DFT results

[BEEF-vdW on rescaled rev-vdW-DF2 geometries] layer of atomic H on the Si-terminated hexagonal MoSi2(10-11) surface, 9.8 H atoms/nm² (remark: the same calculation in rev-vdW-DF2 missed its lab check on pure metals): average H binding energy per atom relative to gas-phase ½ H₂, negative when exothermic = -0.17 eV